| crystal | space group | case | method | result |
|---|---|---|---|---|
| titanium(IV) carbide (TiC) | Fm3̄m | V_Ti–P complex, P coordinated to 4 C, host C in off-lattice positions | DFT (r2SCAN) | Bader charge on P 2.46 e; QTAIM atomic basin volume of P 5.8 Å3 |
| platinum dialuminide (PtAl₂) | Fm3̄m | interstitial phosphorus (Pᵢ), most stable, P-for-Pt kick-out, P surrounded by 8 Al, host Pt relaxed off lattice sites | DFT (r2SCAN) | Bader charge on P -2.49 e; QTAIM atomic basin volume of P 29.2 Å3 |
| molybdenum mononitride (MoN) | Pnma | migration of the phosphorus interstitial, at rest P takes a site of N and pushes that atom out, at the highest saddle for diffusion in three dimensions, P next to 1 N, host Mo displaced off the lattice sites | DFT (r2SCAN) | Bader charge on P 0.50 e; QTAIM atomic basin volume of P 10.7 Å3 |
| gallium monophosphide (GaP) | - | cadmium-for-gallium substitution paired with interstitial hydrogen (Cd_{Ga}–Hᵢ), q = 0 | DFT (r2SCAN) | QTAIM charge of a single P atom 2.4 Å away from the defect centre -0.06 e; average Bader charge of 3 P atoms 2.7 Å from the defect center -0.81 e; average Bader charge of 3 Ga atoms 3.7 Å from the defect center 0.80 e; average Bader charge of 5 Ga atoms 3.9 Å from the defect center 0.80 e; average Bader charge of 3 Ga atoms 4.2 Å from the defect center 0.79 e |